## Cu3AsTe4 in I-42m
r²SCAN results
E_form: -0.1 eV atom⁻¹

## cubic Ba2PtTe in #225
r²SCAN results
E_form: -1.3 eV atom⁻¹

## triclinic Cu16Hg8AuSi7Te24S8 in #1
r²SCAN+rVV10 results
E_form: -0.2 eV atom⁻¹

## Y27SnN26 in Fm-3m
r²SCANh results
E_form: -1.8 eV atom⁻¹

## Heusler ThAu2In
PBEsol results
E_form: -0.6 eV atom⁻¹

## cubic Ta7Mo in #229
r²SCAN results
E_form: 0.0 eV atom⁻¹

## orthorhombic LiBiMgO4 in #74
r²SCAN results
E_form: -1.8 eV atom⁻¹

## orthorhombic Y3CdN in #74
r²SCAN results
E_form: -1.0 eV atom⁻¹

## galena (lead sulfide) in #225
vdW-DF3-opt2 results
E_form: -0.6 eV atom⁻¹
observed: formation enthalpy = -0.5203 eV/atom (298 K)

## cubic MgCd3S4 in #215
HSE06 results
E_form: -1.0 eV atom⁻¹

## Ba2Hf7O16 in R-3
r²SCAN0 results
E_form: -3.8 eV atom⁻¹

## monoclinic AuAs2 in #15
r²SCAN results
E_form: 0.0 eV atom⁻¹

## monoclinic La6Au8Zn3 in #6, spin-unpolarized
r²SCAN results
E_form: -0.7 eV atom⁻¹

## TiTa2B2 in P4/mbm
r²SCAN results
E_form: -0.7 eV atom⁻¹

## tetragonal MnTh4O4Se5 in #139
r²SCAN results
E_form: -2.9 eV atom⁻¹

## Rb3AgPb4 in Pmmn
r²SCAN results
E_form: -0.3 eV atom⁻¹